Simulation summary

crystal, space group, system, functional, remark, formation energy [eV per atom], experiment
Sn4Zn4Y2Gd, No. 71, -, PBE+U, -, -0.40, -
Cu2NiCo, No. 99, -, DFT (PBEsol), doubtful: it includes the strain energy of another functional's geometry, 0.06, -
anhydrite (CaSO4), Cmcm, -, r2SCAN+rVV10, doubtful: it includes the strain energy of another functional's geometry, -2.50, "formation enthalpy = -1434.1 kJ/mol (298 K, insoluble form)"
ordered Hf0.5Zr0.5N, No. 187, "P-6m2 ordered phase, 25% dissimilar pairs", DFT (PBE), doubtful: it includes the strain energy of another functional's geometry, -1.68, -
In3Ga5Sb8, Pm, -, DFT (PBE), -, -0.13, -
CsCl-type AuMg, -, -, DFT (PBEsol), -, -0.62, -
antiperovskite Co4N, -, -, DFT (PBEsol), -, 0.01, -
Mg5S4Se, R3m, -, DFT-LDA, -, -1.47, -
FeSe, P63/mmc, -, r2SCAN+rVV10, doubtful: it includes the strain energy of another functional's geometry, -0.10, "formation enthalpy = -75 kJ/mol, or -0.39 eV/atom (NiAs type, 298 K)"
B2NSb, P-6m2, -, PET-OMat-S (machine-learned potential), doubtful: it includes the strain energy of another functional's geometry, 1.63, -
ordered In0.25Ga0.75Se, No. 156, -, PBEsol+D3, -, -0.54, -
Zn5Ni2Sr2F18, No. 2, -, PBE+U, -, -2.88, -
AgLi4Cl5, No. 166, -, DFT-LDA, -, -1.79, -
Pb6SSe4Te, P-6m2, -, MACE-MPA-0 (machine-learned potential), -, -0.43, -
ordered Sn0.25Si0.25Ge0.5, No. 115, -, DFT (PBEsol), -, 0.06, -
beta-Ge3N4, No. 176, -, DFT (PBEsol), doubtful, -0.16, Ge3N4 (phase not stated): formation enthalpy = -61.9 kJ/mol (298 K)
CuMgO2, No. 6, -, MACE-MPA-0 (machine-learned potential), -, -1.60, -
Ni2Co2GeSi3, No. 6, -, DFT (PBE), -, -0.44, -
Ti2LaKO6, No. 123, -, SevenNet-l3i5 (machine-learned potential), -, -3.06, -
ZnCdNb2O7, Imma, -, r2SCAN meta-GGA, -, -2.30, -
Ta2SrBaO6, No. 123, -, DFT-LDA, -, -3.28, -
Ag2AuSb2, No. 41, -, PET-OMAD-S (machine-learned potential), -, 0.13, -
Al2ZnO4 spinel, -, -, DFT (PBEsol), doubtful: it includes the strain energy of another functional's geometry, -2.67, formation enthalpy = -2071 kJ/mol (298 K)
SnK2Cl6, No. 225, -, DFT-LDA, -, -1.65, "formation enthalpy = -1518 kJ/mol (single crystal, 298 K)"